First-principles data

Within r2SCAN meta-GGA, a (0001) film of Al2O3 (about 13 Å thick, with In for the outermost Al) is found to have an electron affinity of 2.10 eV.
Selenium-site bromine (next to 3 Zr) in ordered Hf$_{0.5}$Zr$_{0.5}$Se$_2$ (space group P$\bar{3}$m1) (25% Br doping, +1.5% biaxial strain in the (0001) plane) was studied in HSE06 hybrid DFT (remark: doubtful: the moment doesn't fit the electron count, so bands are partly filled on this k-mesh), where its computed maximum bandgap in the neighbourhood of the Fermi energy equals 0.210 eV, its computed highest occupied to lowest unoccupied eigenvalue gap equals 0.000 eV, its total spin magnetic moment of the cell equals 0.689 μB and its largest on-site spin moment equals 0.088 μB.
Within RPBE, germanium-site tin (site 2 of 9) in ordered Si$_{0.75}$Ge$_{2.25}$N$_4$ (space group P1) (1/9 substitution) (remark: doubtful: it includes the strain energy of another functional's geometry) is found to have a ΔE$_{sub}$ of 1.16 eV.
The (100) surface of MoNi3 (space group Pmmn) (6.2 Å film) was studied in DFT (PBE), where its workfunction equals 4.93 eV.
Within DFT-LDA, a (010) film of InSb (about 9 Å thick, with As for the outermost Sb) is found to have a mean nearest-neighbour distance of 2.826 Å, a thickness between the outermost atoms of 5.452 Å and a distance from a substituted site to the nearest host atom in the film of 2.699 Å.
A two-dimensional (2D) nanosheet of Sn$_3$S$_2$Te$_2$Se$_2$ was studied in PBE+D3 (remark: doubtful), where its electron affinity equals 5.19 eV.
Within PET-OMat-S (machine-learned potential), the (101) surface of Fe2B (space group I4/mcm) (6.4 Å film) is found to have a surface energy σ of 2.74 J/m².
Within DFT (PBE), a (111) slab of fluorite CeO$_2$ (slab thickness = 6.3 Å) is found to have a mean nearest-neighbour distance of 2.321 Å, a film thickness measured between the outermost atomic centers of 4.639 Å and a separation of the closest pair of atoms of 2.303 Å.
A (010) slab of InI (space group Cmcm) (slab thickness = 18.6 Å) was studied in SCAN, where its electron affinity equals 3.14 eV.
ThPt$_2$Si$_2$ (space group P4/nmm) was studied in DFT (PBEsol), where its DOS within ~0.4 eV of E$_F$ equals 0.371 states/eV per atom.
Ni$_3$Sn$_2$Sb$_2$ (space group C2/m) was studied in DFT (PBE), where its volume per atom equals 18.6 Å^3/atom.
Within DFT (PBEsol), the (110) surface of PdNiSi2 (space group P4mm) (4.6 Å film) is found to have a mean nearest-neighbour distance of 2.340 Å, a film thickness measured between the outermost atomic centers of 2.574 Å and a separation of the closest pair of atoms of 2.263 Å.